RhPCl2, Te substituting for P in a sheet, 1 in 9
functional: DFT-PBEsol
remark: doubtful: the cell isn't fully relaxed
ΔE_sub: 1.75 eV

Bi2Sb2Te3 [R-3m], Pb atom occupying a Bi lattice site (Pb_Bi), 1 of 8 replaced
functional: DFT-PBEsol
ΔE_sub: 0.40 eV

Cu4La2Ge3As [P4mm], Si atom occupying a Ge lattice site (Si_Ge) (site 1 of 3), 1 of 9 replaced
functional: DFT (LDA)
remark: doubtful: it includes the strain energy of another functional's geometry
ΔE_sub: -0.10 eV

ilmenite zinc tin trioxide, Cu atom occupying a Sn lattice site (Cu_Sn), 1 of 8 replaced
functional: DFT-r2SCAN
ΔE_sub: 5.13 eV

SiN2 [Pa-3], As atom occupying a Si lattice site (As_Si), 1 of 8 replaced
functional: DFT-PBEsol
ΔE_sub: 5.73 eV

Zn3AgTi12 [P4/mmm], Li atom occupying a Zn lattice site (Li_Zn) (site 1 of 2), 1 of 6 replaced
functional: PET-OMAD-S (machine-learned potential)
ΔE_sub: 1.52 eV

6R-tantalum(IV) selenide, N atom occupying a Se lattice site (N_Se) (site 3 of 4), 1 of 16 replaced
functional: DFT-r2SCAN
remark: doubtful: it includes the strain energy of another functional's geometry
ΔE_sub: 0.74 eV

orthorhombic potassium metaniobate, Sr atom occupying a K lattice site (Sr_K), 1 of 6 replaced
functional: DFT-PBEsol
ΔE_sub: -2.46 eV

LaMn2BSi2 [P4/mmm], N substituting for B, 1 in 4
functional: DFT (LDA)
remark: doubtful: it includes the strain energy of another functional's geometry
ΔE_sub: 1.38 eV

In2FeY6 [P-62m], Al atom occupying an In lattice site (Al_In), 1 of 6 replaced
functional: DFT (LDA)
remark: doubtful: it includes the strain energy of another functional's geometry
ΔE_sub: 0.48 eV

ordered In0.6Ga0.4N [Cm], S atom occupying a N lattice site (S_N) (site 2 of 5), 1 of 15 replaced
functional: SCAN+rVV10
remark: doubtful: it includes the strain energy of another functional's geometry
ΔE_sub: 0.50 eV

alpha-Ta2C [P-3m1], Re substituting for Ta, 1 in 18
functional: PET-OMat-S (machine-learned potential)
ΔE_sub: 1.01 eV

1T-zirconium(IV) telluride, Pt atom occupying a Zr lattice site (Pt_Zr), 1 of 9 replaced
functional: DFT (LDA)
remark: doubtful: it includes the strain energy of another functional's geometry
ΔE_sub: 2.96 eV

silver antimony disulfide [Pnma], Pb atom occupying a Sb lattice site (Pb_Sb), 1 of 8 replaced
functional: PET-OMAD-S (machine-learned potential)
ΔE_sub: -0.03 eV

Y5Si3 [P63/mcm], Nb atom occupying a Si lattice site (Nb_Si), 1 of 12 replaced
functional: r2SCAN-L
remark: doubtful: it includes the strain energy of another functional's geometry
ΔE_sub: 3.54 eV

SnGaHf4N2 [P-6m2], Nb atom occupying a Hf lattice site (Nb_Hf) (site 2 of 2), 1 of 16 replaced
functional: DFT-HSE06
ΔE_sub: 0.81 eV